Simulation summary

* gas-phase dissociation ZnEt(tBu) → Zn(tBu) + C2H5: B2GP-PLYP-D3(BJ)//ωB97X-D3(BJ) (remark: not checked against measurements) bond dissociation energy at 0 K 2.62 eV